Simulation summary

Formula & Case & Functional & Remark & Result \\
\hline
clean (0001) surface of ruthenium & reaction Ru(tmm)(CO)3 → C7H5O3Ru* + H* (by C-H scission; Ru(tmm)(CO)3 = tricarbonyl(trimethylenemethane)ruthenium) at a full inhibitor layer of acetic acid (bound by AcOH → C2H3O2* + ½ H2; 7.6 per nm²), cell footprint 1.57 nm², gas pressure set to 10 Pa & transition-state theory on rev-vdW-DF2//r²SCAN+rVV10 & not checked against measurements; from a constrained structure, not a true saddle; the inhibitors move aside, over an unknown barrier; with estimated vibrations & log10 of the rate constant from the adsorbed state in s⁻¹ at 250 °C -40.6 \\
(2×1)-reconstructed Si(100) surface with one Si–OH and one Si–H per dimer, all Si–OH on the same side of the row & Cl atom (bonded to Hf; one of 4 alike) of intact adsorbed HfCl4, at a coverage of 0.85/nm² & r²SCAN ΔSCF on r²SCAN+rVV10 geometries & not checked against measurements & Cl 2p3/2 binding energy shift relative to Cl bonded to Hf in gas-phase HfCl4 -3.17 eV; Cl 2p3/2 CLS in the initial-state approximation, relative to Cl bonded to Hf in isolated HfCl4 molecules -1.66 eV; screening contribution to the Cl 2p3/2 binding energy shift with respect to Cl bound to Hf in gaseous HfCl4 -1.51 eV \\
amorphous InGaZnO4 & O atom (bonded to 1 Ga and 2 Zn at 1.82 to 1.98 Å), defect-free, quenched sample 5 & HSE06 on r²SCAN geometries & such values missed their lab check; a learned potential made the glass & electric quadrupole coupling constant C_Q of the O-17 nucleus 5.38 MHz \\
BMe3 adsorbed on α-cristobalite SiO2(101) with 2.4 OSiMe3 and 2.4 OH per nm² & molecularly adsorbed at 0.61 per nm² & r²SCAN+rVV10 & one of several forms of this termination & Bader net charge on the adsorbed molecule or its fragments 0.00 e; shift in the local vacuum level above the surface upon adsorption 0.04 eV \\
aqueous conversion of [Hf(C2H5NO2)(OH)2(H2O)3]²⁺ (distorted pentagonal bipyramidal, singlet, ligand bound by 2 carboxyl O, protonated at amine N) to [Hf(C2H5NO2)(OH)2(H2O)4]²⁺ (capped trigonal prismatic, singlet, ligand bound by 1 carboxyl O, protonated at amine N) & balanced by liquid water; ligand, in any protonation state: glycinate & LC-ωPBE-D3(BJ)/SMD//B3LYP-D4 with no outer waters & not checked against measurements & ΔG⦵ at 25 °C 18.5 kJ/mol \\
hydrogen interstitial (H_i) in amorphous Ga-Zn oxide with Ga:Zn = 5:1 & S1 (174-atom structural model) & DFT-HSE06 & a learned potential made the glass; not checked against measurements; the RPA puts such levels lower in energy & charge transition level ε(+1/-1) below the CBM using the lowest-energy site of each charge state (-1 state restricted to the hydride) -0.44 eV; depth of the thermodynamic transition level ε(+1/-1) below the CBM, using the most stable site for each charge -0.36 eV \\
fragmentation of surface-bound CF3CO into surface-bound CF3 and CO on the (111) face of rhodium initially covered by 4.0 CO/nm² & lateral cell area: 1.01 nm² & harmonic transition-state theory on RPBE//rev-vdW-DF2 & - & log10(kf/s⁻¹) at 200 °C -1.1; log10(kf/s⁻¹) at 300 °C 1.4; log10(kf/s⁻¹) at 400 °C 3.2; log10 of the reverse rate coefficient in s⁻¹ per surface site at 300 °C, for unit coverages of the reacting species -7.2 \\
O_i defect in amorphous In-Ga-Zn oxide, cation ratio In:Ga:Zn = 1:3:6 & charge -1, with O bonded to Ga at 2.08 Å, In at 2.19 Å, In at 2.26 Å, Zn at 2.47 Å & DFT-r2SCAN & a learned potential made the glass & QTAIM charge of that O atom -1.00 e \\